DFT results

Task: estimate the MACE-MPA-0 (machine-learned potential) result for BeS₂Se₃Zn₄ in R3m.
Answer: modulus of rigidity (Hill average) 28.73 GPa, VRH Young's modulus 75.01 GPa, c11 104.8 GPa, c12 47.19 GPa, c13 35.83 GPa and c33 131.7 GPa

Q: What does HSE06 give for Au2TiAl in P4/mmm?
A: The electronic density of states near the Fermi level (within about 0.2 eV) is 0.350 states/eV per atom, the spin polarization around the Fermi energy is 12.05 % and the highest spin moment of any atom is 1.017 Bohr magnetons.

Q: What does r2SCAN give for ScAgO₂ (scandium silver oxide) in P6₃/mmc (-1% biaxial strain in the (0001) plane)?
A: The calculated minimum vertical band gap is 3.060 eV.

Task: estimate the mBEEF result for HfNiBi intermetallic in F4̄3m (-1.5% biaxial strain in the (110) plane).
Answer: volume per atom 19.2 Å³ per atom

Q: What does SCAN give for Mg4LaCd in P4/mmm?
A: The electronic density of states near the Fermi level (within about 0.2 eV) is 0.466 states/eV per atom.

Task: estimate the PBEsol result for VRh₃Ga₂ intermetallic in P4/mmm.
Answer: c33 298.6 GPa, c44 121.0 GPa, Poisson's ratio ν_H in the Hill approximation 0.313, longitudinal sound speed in the polycrystalline material 5.893 km s⁻¹, transverse acoustic velocity v_T in polycrystalline form 3.077 km s⁻¹ and Debye temperature derived from elastic moduli 432.1 K

Q: What does PET-OMat-S (machine-learned potential) give for ordered CdS₀.₂Se₀.₈ in I4̄?
A: The c44 is 22.27 GPa, the Poisson's ratio ν_H in the Hill approximation is 0.347, the longitudinal sound speed in the polycrystalline material is 3.576 km s⁻¹, the transverse acoustic velocity v_T in polycrystalline form is 1.731 km s⁻¹ and the Debye temperature derived from elastic moduli is 188.3 K.

Task: estimate the OFR2 result for HfZrSn intermetallic in I4mm (on the lattice of HfNbSn).
Answer: electronic density of states near the Fermi level (within about 0.2 eV) 0.556 states/eV per atom and mean Fermi velocity ⟨v_F⟩ 3.077 10⁵ m/s

Q: What does PBEsol give for MnCo5Sb in P4/mmm?
A: The volumetric mass density is 9.212 g/cm3, the average distance from each atom to its closest neighbor is 2.409 Å, the lattice parameter a is 3.470 Å, the unit cell dimension c is 7.058 Å and the ⟨d⟩ from the Sb site to its 8 NNs is 2.570 Å.

Task: estimate the rigid-ion Morse (force field) result for BaCu₂O₂ (barium copper oxide) in I4₁/amd (+4.5% shear strain between [100] and [001]).
Answer: elastic strain energy 1.531 meV atom⁻¹ and shear stress τ 0.682 GPa

Q: What does r2SCAN give for Cu2HgSiSe4 in I-42m?
A: The heat of formation is -0.35 eV/atom.

Q: What does HSE06 give for Rh₂CdSn₃ intermetallic in Fmmm?
A: The volume per atom is 21.0 Å³ per atom.